DFT results

bare Pt(111), surface Pt atom (bonded to H and 9 Pt; 0.2 Å above the adsorbate-free surface's top heavy atom) beside reacted HCl (split into Cl (on Pt) and H (on Pt)), coverage 0.94 per nm² by r²SCAN on r²SCAN+rVV10 geometries (remark: other products may be lower) -> Bader charge of Pt (ground state) -0.04 e, Bader charge of Pt (with the core hole, counting its charge) -0.03 e